Task: estimate the r2SCAN meta-GGA result for Pt3Mo in Pmmn (elements: metals).
Answer: formation energy E_f of the most favorable swap defect between two different elements 0.93 eV

Task: estimate the r2SCAN meta-GGA result for the (110) surface of ZnBeTe2 in Pna21.
Answer: specific surface energy 0.33 J/m2

Q: What does r2SCAN meta-GGA give for WAl2O6 in Pnma?
A: The E_form is -2.85 eV atom⁻¹.

Q: What does r2SCAN meta-GGA give for the (001) surface of V24Si24SbAs22Te in P4mm?
A: The specific surface energy is 0.75 J/m2.

Q: What does r2SCAN meta-GGA give for WNb35N18 in Cm?
A: The rigidity modulus is 134 GPa and the Young modulus is 345 GPa.

Q: What does r2SCAN meta-GGA give for the (010) surface of Rb2Zn3Se4 in Ibam?
A: The specific surface energy is 0.32 J/m2.

Task: estimate the r2SCAN meta-GGA result for Rh2Pt4Pd9Cs2Te30 in P-31m.
Answer: rigidity modulus 23 GPa and Young modulus 59 GPa

Task: estimate the r2SCAN meta-GGA result for a (001)-oriented InCdAu5PdNi surface in P1 (slab: large).
Answer: meta-GGA (r2SCAN) adsorption energy for *H 0.12 eV, meta-GGA (r2SCAN) adsorption energy for *O 1.92 eV and r2SCAN adsorption energy of H relative to that of O -1.80 eV

Task: estimate the HSE06 hybrid DFT result for BaRuS2O8 in C2/m.
Answer: E_form -1.69 eV atom⁻¹

Q: What does r2SCAN+rVV10 give for InScS2 in R-3m?
A: The rigidity modulus is 31 GPa and the Young modulus is 79 GPa.

Task: estimate the HSE06 hybrid DFT result for Ti2ScCuN4 in P-3m1.
Answer: computed E_gap 1.70 eV

Q: What does r2SCAN meta-GGA give for a neutral Mg vacancy in Mg5Tl2In12Si5As4P20 in I-4?
A: The total magnetic moment change ΔM upon vacancy formation is 1.22 Bohr magnetons.

Task: estimate the r2SCAN meta-GGA result for Al2Ca2SrN4 in Pnna.
Answer: rigidity modulus 55 GPa and Young modulus 140 GPa

Q: What does HSE06 hybrid DFT give for NbO2 in I4_1/a?
A: The bulk modulus calculated with the HSE06 hybrid functional is 235 GPa, the shear modulus calculated with the HSE06 hybrid functional is 96 GPa and the elastic modulus E at the HSE06 level is 253 GPa.
In the lab, NbO2 (tetragonal, I41/a) shows a bulk modulus of 235.8 GPa (298 K, adiabatic, Hill average from single-crystal constants, ultrasonic pulse) and a shear modulus of 97.7 GPa (298 K, Hill average from single-crystal constants, ultrasonic pulse).

Task: estimate the HSE06 hybrid DFT result for Ba3PtZrSe2S4 in Cc.
Answer: computed E_g (direct) 2.22 eV

Task: estimate the r2SCAN+rVV10 result for CsRbSH2Se in P4.
Answer: computed E_gap 3.60 eV